First-principles data

H-covered Si(001)-2×1, strained by −3.0% in its plane, neutral N atom on Si's site, 2.22 nm² cell / r2SCAN+rVV10 (remark: this method missed its lab check) / segregation energy from the ninth atomic layer to the top atomic layer, with that site's H gone to the gas as ½ H2 (negative if favourable) -1.39 eV